compound; space group; system; theory; remark; E_f [eV]
Li3Al2GaO6; C2/m; neutral O vacancy (site 2 of 2), 48-atom cell, from the pure elements; optB86b-vdW; doubtful: it includes the strain energy of another functional's geometry; 6.3
hexagonal La2NiSi3; P-6m2; neutral La self-interstitial, 24-atom cell, μi = μi(pure element); PET-OMat-S (machine-learned potential); -; 3.6
C15 CaRh2; -; neutral interstitial O atom, Ca-rich limit, 24-atom supercell; PBEsol; doubtful: it includes the strain energy of another functional's geometry; -1.7
CdZnO2; P3m1; neutral Cd-on-Zn antisite (site 2 of 3), 36-atom cell, from the pure elements; PBE; doubtful: it includes the strain energy of another functional's geometry; 1.1
Ga5Al3As8; P3m1; neutral Ga vacancy (site 4 of 5), 48-atom cell, from the pure elements; r2SCAN; -; 3.8
rhombohedral tin monocarbide; R3m; neutral vacancy on the Sn sublattice (site 2 of 4), C-rich limit, 32-atom supercell; r2SCAN; -; 3.7
orthorhombic ordered Zr0.5Ti0.5Si; Pmc21; neutral vacancy on the Si sublattice (next to 2 Si, 3 Ti and 4 Zr), 32-atom cell, μi = μi(pure element); PET-OMat-S (machine-learned potential); -; 2.3
tetragonal ordered Hf0.5Zr0.5O2; I41/a; neutral Hf self-interstitial, 24-atom cell, μi = μi(pure element); MACE-MPA-0 (machine-learned potential); -; 3.8
monoclinic Li2Mo6P3Cl3; Pm; neutral Cl-on-Mo antisite (site 2 of 6), 28-atom cell, μi = μi(pure element); PET-OMat-S+D3(BJ) (machine-learned potential); -; 1.2
Zr3TiO8; I-42m; neutral Ti interstitial, 24-atom cell, from the pure elements; PBEsol; -; 0.9
wurtzite gallium monophosphide; -; neutral P-on-Ga antisite, Ga-rich limit, 36-atom supercell; PBE; -; 3.5
trigonal InGa2Al3N6; P3m1; neutral interstitial H atom, 36-atom cell, μi = μi(pure element); SevenNet-0 (machine-learned potential); -; 0.6
Mo2Se3Te; P3m1; neutral Mo vacancy (next to 3 Se and 3 Te), 24-atom cell, from the pure elements; vdW-DF-cx; doubtful: it includes the strain energy of another functional's geometry; 3.6
cubic ordered Sn0.125Si0.375Ge0.5; P-43m; neutral vacancy on the Ge sublattice, 32-atom cell, μi = μi(pure element); PET-MAD-S 1.6 (machine-learned potential); -; 2.2
Zr5CN4; R-3m; neutral Zr vacancy (site 1 of 3), 30-atom cell, from the pure elements; PBEsol; -; 4.0
rhombohedral PbSnSSe; R3m; neutral Se self-interstitial, 28-atom cell, μi = μi(pure element); LDA; doubtful: it includes the strain energy of another functional's geometry; 1.3
trigonal ordered TiS1.5Se0.5; P3m1; neutral S-on-Se antisite, 24-atom cell, μi = μi(pure element); PET-OMat-S (machine-learned potential); doubtful: it includes the strain energy of another functional's geometry; -0.3
alpha-AgCuPO4; -; neutral vacancy on the Cu sublattice, 28-atom cell, μi = μi(pure element); r2SCAN; doubtful: the cells may be in different spin or electronic states, so their differences needn't come from the stated change; 1.2
cubic ordered In0.25Ga0.75As; P-43m; neutral As self-interstitial, 32-atom cell, μi = μi(pure element); r2SCAN+D3(BJ)-ATM; doubtful: it includes the strain energy of another functional's geometry; 3.1
monoclinic Ge11Si4C; Pm; neutral vacancy on the Ge sublattice (site 7 of 11), 32-atom cell, μi = μi(pure element); rev-vdW-DF2; doubtful: it includes the strain energy of another functional's geometry; 2.3
In2Al2Se3Te3; -; neutral Te-on-In antisite (5-fold site) in a sheet, 20-atom cell, from the pure elements; PBE; -; 1.4
hexagonal Y2ScAlO6; P-6m2; neutral interstitial Li atom, 30-atom cell, μi = μi(pure element); SCAN; doubtful: it includes the strain energy of another functional's geometry; 1.4
orthorhombic ordered TiSi0.5Ge0.5; Pmmm; neutral vacancy on the Ge sublattice, 32-atom cell, μi = μi(pure element); PBE; -; 2.0
Ti2AlC MAX phase; -; neutral vacancy on the Ti sublattice, 32-atom cell, μi = μi(pure element); PBE; -; 5.6